First-principles data

According to PBEsol ΔSCF on r2SCAN+rVV10 geometries, a surface Hf atom (bonded to 6 O, and to F of the adsorbate; 1.9 Å below the adsorbate-free surface's top heavy atom) beside intact adsorbed CH2F2 on hydroxylated monoclinic HfO2(-111) surface (2.3 terminal OH/nm², 2.3 bridging OH/nm²) (0.76 nm⁻² coverage) (remark: its lab check passed, but had no case like this; its calibration, in a metal, may not carry over; less sure for a transition metal in a compound) has a Hf 4f7/2 BE (vs. E_vac of the adsorbate-free surface, one-point calibration to experiment) of 21.20 eV.